We ran r²SCAN on Na2HPO4 (P21) (uniaxial strain ε = -0.5% along [010]) and found that its longest center-to-vertex distance in the Na coordination polyhedron is 2.780 angstrom.